Simulation summary

Zn2VO4 [C2/m], (100) surface, 15.2 Å film; DFT-PBEsol; E_vac − E_F 4.45 eV
Ti₃MoCo₂Si₃ [Amm2], (010) slab, film thickness 10.7 Å; DFT-PBEsol; E_vac − E_F 4.16 eV
Ir₈Pt [I4/mmm], (101) slab, film thickness 10.4 Å; DFT-r2SCAN; E_vac − E_F 5.28 eV
Zr₄IrPt [P4/mcc], (101) slab, film thickness 6.3 Å; optB88-vdW; E_vac − E_F 3.42 eV
WCo₂Ni, (100)-cut slab, ~9 Å thick ({110} of the parent tetragonal lattice), outermost Co replaced by Fe; DFT-HSE06 (remark: doubtful); E_vac − E_F 4.56 eV
Ti₇Ni₃ [P6₃mc], (101̄0) slab, film thickness 13.5 Å; BLYP; E_vac − E_F 2.37 eV
YPdAuAg [I4̄m2], (100) slab, film thickness 6.2 Å; DFT-r2SCAN; E_vac − E_F 3.79 eV
Mn₃Co [Fm3̄m], (110) slab, film thickness 4.0 Å; DFT-HSE06; E_vac − E_F 3.65 eV
Fe₅Ni [C2/m], (010) slab, film thickness 3.6 Å; DFT-PBEsol (remark: not the ground state); E_vac − E_F 4.07 eV
PtPd2Al [I4/mcm], (101) surface, 6.7 Å film; DFT-HSE06; E_vac − E_F 4.96 eV
V₄ZnC₂S [P6̄m2], (112̄0) slab, film thickness 6.0 Å; DFT-HSE06; E_vac − E_F 4.08 eV
HfZrMoIr [F4̄3m], (110) slab, film thickness 11.5 Å; TASK; E_vac − E_F 3.75 eV
Sc₂RuIr, (110)-cut slab, approximately 9 Å thick, with Ag on the outermost Ir sites; DFT-r2SCAN; E_vac − E_F 4.19 eV
Sc₄Ru₃Si, (110)-cut slab, ~9 Å thick, indexed on the ordered crystal's axes, outermost Ru replaced by Ni; DFT (LDA); E_vac − E_F 4.09 eV
GdAl, (110)-cut slab, thickness: approx. 8 Å; DFT-PBEsol; E_vac − E_F 3.57 eV
Ti₂Ag₅ [I4/mmm], (110) slab, film thickness 8.2 Å; DFT-r2SCAN; E_vac − E_F 4.02 eV
Ti₄Ga₅Sn [P4/m], (110) slab, film thickness 9.0 Å; DFT-HSE06; E_vac − E_F 3.65 eV
BaAg2In2 [P4/nmm], (100) surface, 9.5 Å film; DFT-HSE06 (remark: doubtful: the cells may differ in a second way, such as a distortion that only some of them made, so their differences needn't come from the stated change); E_vac − E_F 3.40 eV
Rh₇Ni₂ [P3̄1m], (101̄0) slab, film thickness 7.9 Å; r2SCAN+rVV10; E_vac − E_F 4.46 eV
MnRuNiGa [F4̄3m], (110) slab, film thickness 4.1 Å; PBEsol+SOC; E_vac − E_F 4.66 eV
Ca₂GaSi [Amm2], (110) slab, film thickness 8.9 Å; DFT-HSE06; E_vac − E_F 3.33 eV
Ta₅W₄Al [P4/mmm], (101) slab, film thickness 9.6 Å; DFT-HSE06; E_vac − E_F 3.91 eV
Au2Ag8In [C2/m], (110) surface, 7.9 Å film; AM05; E_vac − E_F 4.07 eV
AgCu₂Al [Pmmn], (100) slab, film thickness 4.3 Å; r2SCAN+rVV10; E_vac − E_F 4.54 eV